Computed values

Calculations on SiCl3F adsorbed on Si-terminated hexagonal MoSi2(10-11) with rev-vdW-DF2 (remark: this method missed its lab check) yield an energy of adsorption (negative = exothermic) of -0.41 eV and a formation energy (gas-phase reference states: HF, SiH4, HCl, H2) of -4.05 eV. Calculations on AlMe2(OiPr) adsorbed on bare rutile TiO2(110) (not dissociated, surface concentration 0.87E14 cm-2) with RPBE-D3//r2SCAN+rVV10 (remark: not checked against measurements; depends on the slab's thickness; counts from the monomer, though the vapour can be largely dimers; at best metastable, as a reacted form is lower in r2SCAN+rVV10) yield an adsorption energy, defined as E(adsorbate/surface) − E(surface) − E(free adsorbate) of -2.40 eV. Calculations on AlMe2Cl adsorbed on AlN(10-10), with one F on each top Al and one H on each top N (not dissociated, surface concentration 1.08E14 cm-2) with r2SCAN+rVV10 (remark: not checked against measurements; counts from the monomer, though the vapour can be largely dimers) yield an adsorption energy, defined as E(adsorbate/surface) − E(surface) − E(free adsorbate) of -1.18 eV. With RPA+rSE@PBEsol//r2SCAN+rVV10, we obtain for adsorbed HF on unpassivated Si(100) with a p(2×2) buckled-dimer reconstruction (not dissociated, surface concentration 0.85E14 cm-2) (remark: not checked against measurements; at best metastable, as a reacted form is lower in r2SCAN+rVV10) an adsorption energy, defined as E(adsorbate/surface) − E(surface) − E(free adsorbate) of -0.31 eV. With rev-vdW-DF2, we obtain for CH3CH2OH/Ru(0001) with 1.9 EtCp nm⁻² preadsorbed (simulation cell of 1.59 nm² in the surface plane) (remark: this method missed its lab check on clean surfaces) an energy of adsorption (negative = exothermic) of -0.65 eV. Calculations on WF6 adsorbed on fluorinated rutile SnO2(110), with 4.7 terminal F and 4.7 bridging F per nm² (coverage 0.78 per nm², intact) with ωB97M-V//r2SCAN+rVV10 (remark: not checked against measurements; depends on the slab's thickness) yield an adsorption energy, defined as E(adsorbate/surface) − E(surface) − E(free adsorbate) of -0.37 eV. With vdW-DF2, we obtain for BF3 on the bare cobalt (0001) surface (not dissociated, surface concentration 1.19E14 cm-2) (remark: the same calculation in r2SCAN+rVV10 missed its lab check) an adsorption energy, defined as E(adsorbate/surface) − E(surface) − E(free adsorbate) of -0.19 eV. With HSE06-D3//r2SCAN+rVV10, we obtain for SiMe3(NMe2) adsorbed on Si0.5Ge0.5(100), with OH on each dimer's Si and H on its Ge, on alternate sides of the row (coverage 0.82 per nm², intact) (remark: not checked against measurements; one random arrangement of the alloy) an adsorption energy, defined as E(adsorbate/surface) − E(surface) − E(free adsorbate) of -0.90 eV. With vdW-DF2, we obtain for pyrrole adsorbed on bare RuO2(110) (not dissociated, surface concentration 0.85E14 cm-2) (remark: the same calculation in r2SCAN+rVV10 missed its lab check) an adsorption energy, defined as E(adsorbate/surface) − E(surface) − E(free adsorbate) of -0.93 eV. Calculations on MoOF2 adsorbed on the Mo(110) surface with rev-vdW-DF2 (remark: this method missed its lab check; some starts fell apart, so it may be short-lived) yield an energy of adsorption (negative = exothermic) of -4.45 eV and an E_f (vs. Mo(s), HF(g), H2O(g), H2(g)) of -3.03 eV. With ωB97M-V//r2SCAN+rVV10, we obtain for CH4 on amorphous SiO2 carrying OSiMe3 and OH at 2.1 and 2.1 per nm², respectively (not dissociated, surface concentration 0.69E14 cm-2) (remark: not checked against measurements; one small patch, and a learned potential made the glass; the surface is metastable, as it has a lower form) an adsorption energy, defined as E(adsorbate/surface) − E(surface) − E(free adsorbate) of -0.22 eV. With RPBE//rev-vdW-DF2, we obtain for BH3 on F-precovered Ir(111) (7.8 F/nm²) (simulation cell of 1.03 nm² in the surface plane) (remark: the same calculation in rev-vdW-DF2 missed its lab check on clean surfaces) an energy of adsorption (negative = exothermic) of -2.19 eV and an adsorption energy relative to that on the clean surface (positive = destabilized) of -0.04 eV. Calculations on PH3 adsorbed on an amorphous Al2O3 surface carrying 7.2 F per nm² (not dissociated, surface concentration 0.90E14 cm-2) with r2SCAN+rVV10 (remark: not checked against measurements; one small patch, and a learned potential made the glass; the surface is metastable, as it has a lower form) yield an adsorption energy, defined as E(adsorbate/surface) − E(surface) − E(free adsorbate) of -0.86 eV. Calculations on RuO2 adsorbed on Ru/Si-terminated CsCl-type RuSi(110) with optB88-vdW//rev-vdW-DF2 (remark: the same calculation in rev-vdW-DF2 missed its lab check; the surface itself rearranges) yield an energy of adsorption (negative = exothermic) of -5.40 eV and an E_form (ref. Ru(s), H2O(g), H2(g)) of 0.36 eV. With RPBE//rev-vdW-DF2, we obtain for SiI3N(C(CH3)(NCH(CH3)2))(CH(CH3)2) on the Ni/Si-terminated NiSi(111) surface (remark: the same calculation in rev-vdW-DF2 missed its lab check; a lower, chelated state may have been missed) an energy of adsorption (negative = exothermic) of 1.10 eV and an E_form relative to CH4, NH3, SiH4, HI and H2 gases of 7.61 eV. Calculations on SiMe3Cl adsorbed on aminated monoclinic HfO2(001), with 3.8 bridging NH2 and 3.8 bridging OH per nm² (not dissociated, surface concentration 0.95E14 cm-2) with RPBE-D3//r2SCAN+rVV10 (remark: not checked against measurements; the surface is metastable, as it has a lower form; at best metastable, as a reacted form is lower in r2SCAN+rVV10) yield an adsorption energy, defined as E(adsorbate/surface) − E(surface) − E(free adsorbate) of -0.52 eV.